hydroxylated m-HfO₂(001) slab with 7.6 bridge-bonded OH per nm² of surface, C atom (in C5H5Mg; bonded to H, 2 C and Mg; one of 5 alike) of the adsorbed product of the step O-H* + MgCp2 → O-Mg(C5H5)* + CpH, adsorbed at a surface density of 0.95 × 10¹⁴ per cm² | HSE06 ΔSCF on r2SCAN+rVV10 geometries (remark: its lab check passed, but had no case like this; the product may have lower forms) | core-level C 1s binding energy (from the vacuum level of the adsorbate-free surface, calibrated to one measured line) 288.89 eV
amorphous Al₂O₃ surface at a coverage of 7.2 OH per nm², C atom (in a molecule with no bond to the surface; bonded to 2 F and 2 C; one of 4 alike) of intact adsorbed octafluorocyclobutane, adsorbed at a surface density of 0.90 × 10¹⁴ per cm² | PBEsol ΔSCF on r2SCAN+rVV10 geometries (remark: its lab check passed, but had no case like this; one small patch, and a learned potential made the glass; the surface is metastable, as it has a lower form; a bond of the surface opens) | core-level C 1s binding energy (from the vacuum level of the adsorbate-free surface, calibrated to one measured line) 296.02 eV